Q: What does r2SCAN give for B in place of Si at the Σ3 (112)[1-10] symmetric tilt boundary of CaF2-structure CoSi2 (A = 1.04 nm² per solute) (remark: not checked against measurements)?
A: The min E_seg vs. substitutional solute in bulk CoSi2 (E_seg < 0: segregation favored) is -0.94 eV.